First-principles data

1. intermetallic Ru4Rh3Ni (space group P-6m2, No. 187), (11-20) slab, film thickness 4.0 Å: HSE06 (remark: doubtful: it includes the strain energy of another functional's geometry) surface energy γ 2.54 J m-2
2. intermetallic TiAgZnIn (space group P4mm, No. 99), (110) slab, film thickness 6.3 Å: PET-MAD-S 1.6 (machine-learned potential) surface energy γ 1.22 J m-2
3. TiCoSn (space group P63/mmc), (11-20) surface, 8.8 Å film: r²SCAN surface energy γ 1.59 J m-2
4. intermetallic ZrPdSn (space group Pnma, No. 62), (010) slab, film thickness 4.5 Å: r²SCAN (remark: doubtful: it includes the strain energy of another functional's geometry) surface energy γ 1.24 J m-2
5. intermetallic NbCo2Cu (space group Fm-3m, No. 225), (110) slab, film thickness 8.2 Å: vdW-DF2 (remark: doubtful: it includes the strain energy of another functional's geometry) surface energy γ 1.82 J m-2
6. intermetallic SrMgPd (space group Pnma, No. 62), (100) slab, film thickness 11.3 Å: PET-MAD-S 1.6 (machine-learned potential) surface energy γ 0.90 J m-2
7. hafnium zirconium molybdenum carbide (HfZr2MoC4) (space group R3m, No. 160), (11-20) slab, film thickness 8.1 Å: BLYP (remark: doubtful: it includes the strain energy of another functional's geometry) surface energy γ 2.57 J m-2
8. rubidium copper gold chloride (Rb2CuAuCl6) (space group I4/mmm, No. 139), (100) slab, film thickness 10.5 Å: r²SCAN surface energy γ 0.16 J m-2
9. BaRh2In5 (space group Immm), (010) surface, 7.8 Å film: HSE06 (remark: doubtful: it includes the strain energy of another functional's geometry) surface energy γ 0.86 J m-2
10. Al2Cs2P2S (space group C2/m, No. 12), (010) slab, film thickness 4.0 Å: r²SCAN surface energy γ 0.42 J m-2
11. intermetallic Nb2FePd (space group P4/mmm, No. 123), (110) slab, film thickness 7.9 Å: r²SCAN surface energy γ 2.20 J m-2
12. intermetallic RhCo (space group I4_1/amd, No. 141), (110) slab, film thickness 6.4 Å: MACE-MPA-0 (machine-learned potential) surface energy γ 2.36 J m-2
13. Nb2CSb (space group R-3m, No. 166), (11-20) slab, film thickness 8.2 Å: HSE12s (remark: doubtful: it includes the strain energy of another functional's geometry) surface energy γ 2.09 J m-2
14. titanium monoaluminide (space group Pmma, No. 51), (010) slab, film thickness 13.5 Å: GGA-PBEsol surface energy γ 1.71 J m-2
15. intermetallic Ti5In4 (space group I4/mmm, No. 139), (110) slab, film thickness 21.4 Å: LDA (remark: doubtful: it includes the strain energy of another functional's geometry) surface energy γ 1.86 J m-2
16. Si2CGe (space group Fmm2, No. 42), (100) slab, film thickness 3.5 Å: PET-OMat-S (machine-learned potential) surface energy γ 1.03 J m-2
17. Sn2HgBi2 (space group P-1), (001) surface, 23.0 Å film: GGA-PBEsol surface energy γ 0.54 J m-2
18. intermetallic SrYAu2Zn2 (space group P-3m1, No. 164), (11-20) slab, film thickness 4.5 Å: GGA-PBEsol surface energy γ 1.10 J m-2
19. Sc2SbTe (space group P4/mmm, No. 123), (110) slab, film thickness 5.8 Å: HSE06 (remark: doubtful: it includes the strain energy of another functional's geometry) surface energy γ 0.41 J m-2
20. MnCu3Al4 (space group P4/mmm), (110) surface, 8.2 Å film: HSE06 (remark: doubtful: it includes the strain energy of another functional's geometry) surface energy γ 0.99 J m-2
21. intermetallic UPtAl (space group P-62m, No. 189), (10-10) slab, film thickness 17.8 Å: LDA (remark: doubtful: it includes the strain energy of another functional's geometry) surface energy γ 2.02 J m-2
22. intermetallic Mn2Fe5Co (space group P-6m2, No. 187), (11-20) slab, film thickness 6.1 Å: MACE-MPA-0 (machine-learned potential) (remark: doubtful) surface energy γ 2.65 J m-2
23. intermetallic PtNi2Cu3 (space group P-6m2, No. 187), (11-20) slab, film thickness 3.9 Å: SevenNet-0 (machine-learned potential) surface energy γ 1.72 J m-2
24. titanium vanadium tungsten nitride (TiV2WN2) (space group Imm2, No. 44), (010) slab, film thickness 8.4 Å: r²SCAN surface energy γ 2.13 J m-2
25. barium gallium tin arsenide (Ba2GaSnAs) (space group P2_1/m, No. 11), (010) slab, film thickness 6.9 Å: r2SCAN+SOC (remark: doubtful: it includes the strain energy of another functional's geometry) surface energy γ 0.69 J m-2
26. scandium gallium oxide (ScGaO3) (space group P6_3/mmc, No. 194), (10-10) slab, film thickness 11.4 Å: r2SCAN+rVV10 (remark: doubtful: it includes the strain energy of another functional's geometry) surface energy γ 1.08 J m-2
27. CdMgSSe (space group Pmn2_1, No. 31), (100) slab, film thickness 10.4 Å: PET-OMAD-S+D3(BJ) (machine-learned potential) surface energy γ 0.64 J m-2
28. RuRh4Al5 (space group P4/mmm), (110) surface, 4.2 Å film: r2SCAN+SOC (remark: doubtful: it includes the strain energy of another functional's geometry) surface energy γ 2.33 J m-2
29. lanthanum silver oxide (La2Ag2O5) (space group C2/m, No. 12), (100) slab, film thickness 6.1 Å: GGA-PBEsol surface energy γ 0.63 J m-2
30. intermetallic TaMo10 (space group C2/m, No. 12), (100) slab, film thickness 5.6 Å: PET-OMat-S (machine-learned potential) surface energy γ 3.09 J m-2
31. Li2CaBr4 (space group C2/m), (110) surface, 8.1 Å film: LAK (remark: doubtful: it includes the strain energy of another functional's geometry) surface energy γ 0.30 J m-2
32. silver monofluoride (space group P6_3/mmc, No. 194), (10-10) slab, film thickness 5.3 Å: r²SCAN (remark: doubtful: the cell's symmetry or starting geometry may have kept it from a lower structure) surface energy γ 0.42 J m-2